Calculations on CaRuSb2 in P4/nmm, No. 129 with r2SCAN yield an unscreened intraband plasma energy of 4.86 eV, a minimum unscreened ħω_p over polarizations of 1.66 eV, an energy of the lowest-lying plasmon of 15.84 eV, a −ε′/ε″ (633 nm) of 0.41, a percentage of solar radiation absorbed by an opaque slab of 40 % and a daylight transmittance of a 10 nm film of 32 %.
With r2SCAN, we obtain for ScZr5Ir6 in C2/m an unscreened intraband plasma energy of 4.59 eV, a minimum unscreened ħω_p over polarizations of 3.98 eV, an energy of the lowest-lying plasmon of 13.41 eV, a −ε′/ε″ (633 nm) of 0.09, a percentage of solar radiation absorbed by an opaque slab of 41 % and a daylight transmittance of a 10 nm film of 23 %.
Calculations on Ir3Cu in R-3m with r2SCAN yield an unscreened intraband plasma energy of 7.74 eV, a minimum unscreened ħω_p over polarizations of 6.31 eV, a −ε′/ε″ (633 nm) of 0.91, a percentage of solar radiation absorbed by an opaque slab of 22 %, a daylight transmittance of a 10 nm film of 14 % and a width of the photon-energy range with hyperbolic dispersion of 0.00 eV.
With r2SCAN, we obtain for Y3Au4Sn4 in Immm, No. 71 an unscreened intraband plasma energy of 2.88 eV, a minimum unscreened ħω_p over polarizations of 2.07 eV, an energy of the lowest-lying plasmon of 12.59 eV, a percentage of solar radiation absorbed by an opaque slab of 45 %, a daylight transmittance of a 10 nm film of 21 % and a width of the photon-energy range with hyperbolic dispersion of 0.00 eV.
With r2SCAN, we obtain for Hf2As in Pnma, No. 62 an unscreened intraband plasma energy of 3.21 eV, a minimum unscreened ħω_p over polarizations of 2.19 eV, an energy of the lowest-lying plasmon of 19.17 eV, a percentage of solar radiation absorbed by an opaque slab of 47 %, a daylight transmittance of a 10 nm film of 24 % and a width of the photon-energy range with hyperbolic dispersion of 0.00 eV.
With r2SCAN, we obtain for Co2As in Fm-3m an unscreened intraband plasma energy of 5.38 eV, an energy of the lowest-lying plasmon of 4.88 eV, an above-plasmon transparency window width of 0.00 eV, a −ε′/ε″ (633 nm) of 0.20, a percentage of solar radiation absorbed by an opaque slab of 43 % and a daylight transmittance of a 10 nm film of 29 %.
With r2SCAN, we obtain for LaCo2Ge in P6_3/mmc, No. 194 an unscreened intraband plasma energy of 4.06 eV, a minimum unscreened ħω_p over polarizations of 3.80 eV, an energy of the lowest-lying plasmon of 13.30 eV, a −ε′/ε″ (633 nm) of 0.24, a percentage of solar radiation absorbed by an opaque slab of 44 % and a daylight transmittance of a 10 nm film of 32 %.
With r2SCAN, we obtain for Li4AuTl3 in P4/mmm, No. 123 an unscreened intraband plasma energy of 7.82 eV, a minimum unscreened ħω_p over polarizations of 7.36 eV, an energy of the lowest-lying plasmon of 9.46 eV, a −ε′/ε″ (633 nm) of 2.0, a percentage of solar radiation absorbed by an opaque slab of 13 % and a daylight transmittance of a 10 nm film of 27 %.
With r2SCAN, we obtain for MgHfZn17 in R3m, No. 160 an unscreened intraband plasma energy of 4.00 eV, an energy of the lowest-lying plasmon of 12.67 eV, a −ε′/ε″ (633 nm) of 0.04, a percentage of solar radiation absorbed by an opaque slab of 31 %, a daylight transmittance of a 10 nm film of 10 % and a width of the photon-energy range with hyperbolic dispersion of 0.00 eV.
With r2SCAN, we obtain for LaMnPdSi2 in I-4m2 an unscreened intraband plasma energy of 3.81 eV, a minimum unscreened ħω_p over polarizations of 3.53 eV, an energy of the lowest-lying plasmon of 14.58 eV, a percentage of solar radiation absorbed by an opaque slab of 51 %, a daylight transmittance of a 10 nm film of 24 % and a width of the photon-energy range with hyperbolic dispersion of 0.00 eV.
With r2SCAN, we obtain for Ca2LaPt2 in P21/m an unscreened intraband plasma energy of 2.68 eV, a minimum unscreened ħω_p over polarizations of 2.43 eV, an energy of the lowest-lying plasmon of 10.91 eV, a −ε′/ε″ (633 nm) of 0.23, a percentage of solar radiation absorbed by an opaque slab of 47 % and a daylight transmittance of a 10 nm film of 42 %.
With r2SCAN+U, we obtain for quadruple perovskite CeCu3Mn4O12 an unscreened intraband plasma energy of 2.49 eV, a percentage of solar radiation absorbed by an opaque slab of 71 %, a daylight transmittance of a 10 nm film of 60 % and a ⟨ε2^inter⟩ (800–2500 nm) of 5.8.
With r2SCAN, we obtain for Y3CuGa3 in C2/m, No. 12 an unscreened intraband plasma energy of 2.35 eV, a minimum unscreened ħω_p over polarizations of 1.80 eV, an energy of the lowest-lying plasmon of 13.59 eV, a −ε′/ε″ (633 nm) of 0.17, a percentage of solar radiation absorbed by an opaque slab of 47 % and a daylight transmittance of a 10 nm film of 36 %.
With r2SCAN, we obtain for Pd2Ag in C2/m an unscreened intraband plasma energy of 4.80 eV, a minimum unscreened ħω_p over polarizations of 4.24 eV, an energy of the lowest-lying plasmon of 7.35 eV, a −ε′/ε″ (633 nm) of 0.37, a percentage of solar radiation absorbed by an opaque slab of 35 % and a daylight transmittance of a 10 nm film of 26 %.
Calculations on ScMg3Ag2 in Pmc2_1, No. 26 with r2SCAN yield an unscreened intraband plasma energy of 3.51 eV, a minimum unscreened ħω_p over polarizations of 2.61 eV, an energy of the lowest-lying plasmon of 11.23 eV, a −ε′/ε″ (633 nm) of 0.78, a percentage of solar radiation absorbed by an opaque slab of 29 % and a daylight transmittance of a 10 nm film of 25 %.
Calculations on Ti2Ta in P6/mmm with r2SCAN yield an unscreened intraband plasma energy of 3.56 eV, a minimum unscreened ħω_p over polarizations of 3.22 eV, an energy of the lowest-lying plasmon of 9.42 eV, a percentage of solar radiation absorbed by an opaque slab of 41 %, a daylight transmittance of a 10 nm film of 18 % and a width of the photon-energy range with hyperbolic dispersion of 0.00 eV.
Calculations on YZnSi in I4_1md, No. 109 with r2SCAN yield an unscreened intraband plasma energy of 4.19 eV, a minimum unscreened ħω_p over polarizations of 4.14 eV, an energy of the lowest-lying plasmon of 14.74 eV, a percentage of solar radiation absorbed by an opaque slab of 53 %, a daylight transmittance of a 10 nm film of 34 % and a width of the photon-energy range with hyperbolic dispersion of 0.00 eV.
Calculations on SrMg11 in I4_1/amd, No. 141 with r2SCAN yield an unscreened intraband plasma energy of 3.43 eV, a minimum unscreened ħω_p over polarizations of 3.22 eV, an energy of the lowest-lying plasmon of 10.23 eV, a −ε′/ε″ (633 nm) of 1.8, a percentage of solar radiation absorbed by an opaque slab of 17 % and a daylight transmittance of a 10 nm film of 24 %.
With r2SCAN, we obtain for La2FeZnN in P4/mmm, No. 123 an unscreened intraband plasma energy of 2.90 eV, a minimum unscreened ħω_p over polarizations of 2.84 eV, an energy of the lowest-lying plasmon of 12.19 eV, a −ε′/ε″ (633 nm) of 0.29, a percentage of solar radiation absorbed by an opaque slab of 41 % and a daylight transmittance of a 10 nm film of 30 %.
Calculations on La2Ir4AuGe3 in P-4m2, No. 115 with r2SCAN yield an unscreened intraband plasma energy of 3.24 eV, a minimum unscreened ħω_p over polarizations of 1.85 eV, an energy of the lowest-lying plasmon of 14.36 eV, a −ε′/ε″ (633 nm) of 0.01, a percentage of solar radiation absorbed by an opaque slab of 45 % and a daylight transmittance of a 10 nm film of 26 %.
Calculations on LaIr3AuB in P6/mmm, No. 191 with r2SCAN yield an unscreened intraband plasma energy of 4.16 eV, a minimum unscreened ħω_p over polarizations of 3.47 eV, an energy of the lowest-lying plasmon of 18.83 eV, a −ε′/ε″ (633 nm) of 0.27, a percentage of solar radiation absorbed by an opaque slab of 40 % and a daylight transmittance of a 10 nm film of 32 %.
Calculations on ZrNi2ZnAl4 in I4/mmm with r2SCAN yield an unscreened intraband plasma energy of 4.38 eV, a minimum unscreened ħω_p over polarizations of 3.37 eV, an energy of the lowest-lying plasmon of 16.86 eV, a percentage of solar radiation absorbed by an opaque slab of 47 %, a daylight transmittance of a 10 nm film of 29 % and a width of the photon-energy range with hyperbolic dispersion of 0.00 eV.
Calculations on Sr4AgIn12 in Im-3m, No. 229 with r2SCAN yield an unscreened intraband plasma energy of 4.58 eV, an energy of the lowest-lying plasmon of 11.14 eV, a −ε′/ε″ (633 nm) of 1.2, a percentage of solar radiation absorbed by an opaque slab of 23 %, a daylight transmittance of a 10 nm film of 26 % and a ⟨ε2^inter⟩ (800–2500 nm) of 65.
Calculations on beta-Ta2H with r2SCAN yield an unscreened intraband plasma energy of 5.95 eV, a minimum unscreened ħω_p over polarizations of 5.79 eV, an energy of the lowest-lying plasmon of 22.05 eV, a percentage of solar radiation absorbed by an opaque slab of 44 %, a daylight transmittance of a 10 nm film of 24 % and a width of the photon-energy range with hyperbolic dispersion of 0.00 eV.